Simulation summary

## bixbyite Y₂O₃, Bi_Y, charge -1, spin 1/2, on the Y site with 6 O at a mean 2.28 Å, about C3 symmetry, nucleus: Bi with 6 O at 2.37 to 2.61 Å, part of the defect and with the most spin
HSE06 results
remark: this charge is never the stable one; the isotropic part lacks core polarization
²⁰⁹Bi isotropic hyperfine coupling constant A_iso: -1599 MHz
b for ²⁰⁹Bi (A∥ = a + 2b): 615 MHz

## diamond cubic Si (Fd3̄m), Bi_Si-Siᵢ complex, charge 0, spin 1/2, about Cs symmetry, nucleus: Bi with 5 Si at 2.53 to 3.06 Å, part of the defect and with the most spin
PBEsol on HSE06 geometries results
remark: the isotropic part lacks core polarization
²⁰⁹Bi isotropic hyperfine coupling constant A_iso: -396 MHz
b for ²⁰⁹Bi (A∥ = a + 2b): 347 MHz